DFT results

rev-vdW-DF2 run on low-cristobalite SiO2(101) (single-silanol coverage: 4.9 nm⁻²), band of the Si-O stretch of OH bonded to Hf and Si (mixed with the motion of the slab's own bonds; one mode per cell) at the reacting site after the step O-HfCl3* + H2O → O-HfCl2(OH)* + HCl (earlier: HfCl4 binds at O-H and loses Cl as HCl), lateral cell size 1.6 nm² (remark: not checked against measurements; the product may have lower forms) finished: per-cell infrared absorption intensity for light polarized normal to the surface = 27 km/mol